r2SCAN molecular dynamics gives the recoil ejection of Hf from the surface of surface of amorphous HfO<sub>2</sub>, initially bare, where 2.5 O per nm² are each replaced by 2 Br (kick along the outward normal to the Hf atom, which has 3 Hf-O and 4 Hf-Br bonds to the surface and lies 1.62 Å below the highest atom, 1.19 nm² cell at 0 K, one trajectory after a recoil of 12.24 eV, the departing fragment being the kicked atoms with any ligands that hung on them, less any that have broken away) (remark: may be off, as the trajectory didn't conserve energy well; a learned potential made the glass) a force pulling the departing fragment back at t = 15.48 fs of 6.59 eV/Å, a force pulling the departing fragment back at t = 32.93 fs of 7.81 eV/Å, a force pulling the departing fragment back at t = 53.93 fs of 5.10 eV/Å, a force pulling the departing fragment back at t = 86.93 fs of 2.72 eV/Å, a force pulling the departing fragment back at t = 143.93 fs of 1.92 eV/Å and a force pulling the departing fragment back at t = 275.92 fs of -1.98 eV/Å.